At the r²SCAN+rVV10 level, HfO₂ (polar orthorhombic Pca2₁) doped with Y on 6.25% of the cation sublattice and charge-balanced by vacancies on 1.56% of O sites (film orientation (001), +3% biaxial strain, Hf₃₀Y₂O₆₃ simulation cell, one quasi-random structure) shows a mean bond length of Hf of 2.139 Å.